{"formula": "CrWO6", "sg": "C2/m, monoclinic", "xc": "r2SCAN+rVV10", "magnetic moment per atom [Bohr magnetons per atom]": 0.00}
{"formula": "delafossite AgAlO2", "sg": "R-3m, rhombohedral", "xc": "r²SCAN", "magnetic moment per atom [Bohr magnetons per atom]": 0.00}
{"formula": "W2Ni3Si", "sg": "P63/mmc", "xc": "r²SCAN", "remark": "the magnetic order is undecided", "magnetic moment per atom [Bohr magnetons per atom]": 0.26}
{"formula": "Mg3V9O16", "sg": "P-4m2", "xc": "r²SCAN", "remark": "the magnetic order is undecided", "magnetic moment per atom [Bohr magnetons per atom]": 0.04}
{"formula": "PtTe16S7O56", "sg": "Pm, monoclinic", "xc": "r2SCAN+rVV10", "magnetic moment per atom [Bohr magnetons per atom]": 0.00}
{"formula": "RbHf2TiN4", "sg": "R3m, rhombohedral", "xc": "r²SCAN", "magnetic moment per atom [Bohr magnetons per atom]": 0.00}
{"formula": "BaTa10C9", "sg": "P4/mmm, tetragonal", "xc": "r²SCAN", "magnetic moment per atom [Bohr magnetons per atom]": 0.00}
{"formula": "V9W3Au6C8", "sg": "P31m, trigonal", "xc": "r²SCAN", "magnetic moment per atom [Bohr magnetons per atom]": 0.00}
{"formula": "RuTeSe", "sg": "P213, cubic", "xc": "r2SCAN+rVV10", "magnetic moment per atom [Bohr magnetons per atom]": 0.00}
{"formula": "Zn4TeSe3", "sg": "P3m1, trigonal", "xc": "r2SCAN+rVV10", "magnetic moment per atom [Bohr magnetons per atom]": 0.00}
{"formula": "Cr2VBO6", "sg": "P-1, triclinic", "xc": "r²SCAN", "magnetic moment per atom [Bohr magnetons per atom]": 0.00}
{"formula": "Na3VSe4", "sg": "P21/c, monoclinic", "xc": "r2SCAN+rVV10", "magnetic moment per atom [Bohr magnetons per atom]": 0.00}
{"formula": "CsCuSiTe2S", "sg": "C2221, orthorhombic", "xc": "r2SCAN+rVV10", "magnetic moment per atom [Bohr magnetons per atom]": 0.00}
{"formula": "Gd3IrTe2", "sg": "I4/mmm", "xc": "r2SCAN+rVV10", "magnetic moment per atom [Bohr magnetons per atom]": 0.00}
{"formula": "LiSc2Hf4Hg2B12", "sg": "P-3m1", "xc": "r²SCAN", "magnetic moment per atom [Bohr magnetons per atom]": 0.00}
{"formula": "ZrPb2", "sg": "P6222, hexagonal", "xc": "HSE", "magnetic moment per atom [Bohr magnetons per atom]": 0.00}
{"formula": "ZrBe2C2", "sg": "P-3m1, trigonal", "xc": "r²SCAN", "magnetic moment per atom [Bohr magnetons per atom]": 0.00}
{"formula": "K7Ba8Nb8(SH)S31", "sg": "P1", "xc": "HSEsol", "magnetic moment per atom [Bohr magnetons per atom]": 0.00}
{"formula": "Zr36Au17C17PS", "sg": "Cm, monoclinic", "xc": "r²SCAN", "magnetic moment per atom [Bohr magnetons per atom]": 0.00}
{"formula": "Ti4V4Re2O25", "sg": "P-1, triclinic", "xc": "r2SCAN+rVV10", "magnetic moment per atom [Bohr magnetons per atom]": 0.00}
{"formula": "Bi12AlO20", "sg": "I23, cubic", "xc": "r2SCAN+rVV10", "magnetic moment per atom [Bohr magnetons per atom]": 0.00}
{"formula": "Ba2PbTiO6", "sg": "R-3m, rhombohedral", "xc": "r²SCAN", "magnetic moment per atom [Bohr magnetons per atom]": 0.00}
{"formula": "Mg4InPTe4", "sg": "P21", "xc": "HSE", "magnetic moment per atom [Bohr magnetons per atom]": 0.00}
{"formula": "CoGa2Al", "sg": "Cmcm, orthorhombic", "xc": "r²SCAN", "magnetic moment per atom [Bohr magnetons per atom]": 0.00}